First-principles data

With DFT-r2SCAN, we obtain for one impact of a neutral 25 eV Ar atom on Si(111), with one CH3 on each top Si atom (incident along the normal, on a line that passes 1.03 Å from H 2.3 Å above the top and 1.30 Å from H 2.3 Å above the top, slab at 0 K, at the moment of the greatest force on the projectile) (remark: not checked against measurements; one trajectory, not a mean) a potential energy (relative to the slab at rest and the projectile far away) of 16.61 eV.

Calculations on one impact of a neutral 50 eV Ar atom on free monolayer of h-BN (incident at 75° from the normal, on a line that passes 1.75 Å from N at the top and 1.78 Å from B at the top, slab at 0 K, at the moment of the greatest force on the projectile) with r2SCAN+rVV10 on r2SCAN geometries (remark: not checked against measurements; one trajectory, not a mean) yield a potential energy (relative to the slab at rest and the projectile far away) of 2.79 eV.